r2SCAN gives YLuSi2O7 in C2 a volume of 13 Å^3/atom. PBEsol gives BaAgAlH6 in F-43m a formation energy from the elements of -0.2 eV/atom. vdW-DF2 gives Mo2SSe3 in Cm a volume of 23 Å^3/atom. rVV10 predicts that C6H5FN2 in P-1 (under 6 GPa) (remark: doubtful: this method may have relaxed the cell to another structure than the given one) has a calculated E_g (direct) of 2.972 eV.